Formula & Functional & r(Al-H), leaving ligand, reactant geometry [Å] & Σ(Wiberg-Mayer bond orders) to the leaving ligand & Compliance-based force constant of the bond that breaks [N/m] & q_Bader(leaving ligand) in the reactant [e] & Vertical bond dissociation energy, electronic energy only [kJ mol⁻¹] \\
\hline
gas-phase reaction AlHMe2 → AlMe2 + H & PBE0-D3(BJ) & 1.593 & 0.90 & 203 & -0.75 & 350 \\